r2SCAN predicts that the (111) face of FeIr3 in I4/mmm, No. 139 has a surface energy of 2.67 J/m2. r2SCAN gives the (105) surface of Cr2Mn3H5 in I4/mmm a surface energy of 1.41 J/m2. r2SCAN gives the (101) face of t-sodium thioantimonate (alternate slab termination) a surface energy of 0.41 J/m2. r2SCAN predicts that the (010) face of LaCoNi4 in Cmmm, No. 65 has a surface energy of 1.86 J/m2.